With transition-state theory on r2SCAN+rVV10, we obtain for the reaction O-H* + Hf(NMe2)4 → O-Hf(NMe2)3* + HNMe2 (Hf(NMe2)4 = tetrakis(dimethylamido)hafnium) at a full inhibitor layer of dichlorodimethylsilane (bound by SiMe2Cl2 + H* → SiC2H6Cl* + HCl; 2.8 per nm²), less one molecule per cell, on OH-terminated amorphous SiO2 (4.1 OH nm⁻²) (1.45 nm² supercell, gas pressure 10 Pa) (remark: not checked against measurements; from a constrained structure, not a true saddle; one patch of a glass that a learned potential made; the slab has a lower form; with estimated vibrations) a log10 of the net rate per site in s⁻¹, ignoring competing reactions (150 °C) of 2.7, a log10 of the net rate per site in s⁻¹, ignoring competing reactions (250 °C) of 1.1 and a log10 of the net rate per site in s⁻¹, ignoring competing reactions (350 °C) of 0.1.